Simulation summary

[ωB97M-V//r2SCAN+rVV10] CdMe2 adsorbed on α-cristobalite SiO2(101) with 4.9 single silanols per nm², coverage 0.61 × 10¹⁴ cm⁻², molecular state (remark: the same calculation in r2SCAN+rVV10 missed its lab check): adsorption energy E_ads (negative = exothermic) = -0.57 eV